Calculated properties

* low-density amorphous InGaZnO4 (mass density 5.53 g/cm³) containing an O_i defect, where the defect of charge 0 is a peroxide species, first O coordinated to Zn at 2.09 Å and In at 2.12 Å, second to Zn at 2.14 Å and In at 2.15 Å, EF at the bottom of the conduction band, with respect to 1/2 O2: DFT (r2SCAN) (remark: a learned potential made the glass; not checked against measurements, and a related check on crystals missed; one site in one model) formation energy (charge 0) 0.78 eV, formation energy (charge -2) -1.73 eV
* CCHCCHCC on Ru(10-15): RPBE//rev-vdW-DF2 (remark: the same calculation in rev-vdW-DF2 missed its lab check) formation energy (against CH4(g) and H2(g)) 8.26 eV